Simulation summary

| crystal | symmetry | system | functional | remark | result |
|---|---|---|---|---|---|
| Si–Ge bond scission in aqueous SiH3-GeH3, a molecular model of SiGe, by H2O with the aid of NH3 | - | adduct-free direct pathway, 1 M etchant, 3 added explicit waters | ωB97M-V/SMD//B3LYP-D4 | this method missed its lab check; the change with temperature is unreliable; ωB97M-V's barriers for Ge and SiGe are far above those from measured etch rates | Gibbs energy barrier at 80 °C (largest rise from the reactants or any minimum reached first) 79.5 kJ/mol; log10 of the Eyring rate per bond in s⁻¹ (80 °C, 1 mol/L of etchant) 1.1 |
| α-Al2O3 | - | silicon substituting for aluminum (SiAl), total spin moment of 0 μB in the +1 charge state and 1 μB in the 0 charge state | HISS | one charge is never the lowest (negative U); from an extrapolated curve; such barriers missed their lab check, and real ones can be far lower | classical capture barrier from the configuration-coordinate curves (electron capture at charge +1) 0.39 eV; Marcus capture barrier (electron capture at charge +1) 0.33 eV; Marcus capture barrier (hole capture at charge 0) 2.30 eV |
| orthorhombic HfO2 | #29 | tantalum substituting for hafnium neighboring scandium substituting for hafnium (TaHf–ScHf), global-minimum configuration found for each charge state | HSE06 hybrid DFT | the supercell may bias an open shell's anisotropy; not checked against measurements | change in formation energy at a hydrostatic volume change of -1.5% (charge +1, Fermi level at the valence band top) -58 meV; change in formation energy at a hydrostatic volume change of +1.5% (charge +1, Fermi level at the valence band top) 42 meV; change in formation energy at -2% biaxial strain in the (001) plane (charge +1, Fermi level at the valence band top) -163 meV; change in formation energy at +2% biaxial strain in the (001) plane (charge +1, Fermi level at the valence band top) 68 meV; change in formation energy at -1% strain under uniaxial stress along [100] (charge +1, Fermi level at the valence band top) -16 meV; change in formation energy at +1% strain under uniaxial stress along [100] (charge +1, Fermi level at the valence band top) 3 meV |
| F_O in amorphous In-Ga-Zn-O (In:Ga:Zn = 1:3:6) | - | at the oxygen site bound to gallium at 1.82 and 1.90 Å and to zinc at 2.02 Å before defect formation | HISS | a learned potential made the glass; not checked against measurements; one site in one model | Fermi level, counted upwards from the conduction band minimum, at which the ion takes two electrons and parts into a neutral O vacancy and a distant ion (charge +1) -0.38 eV |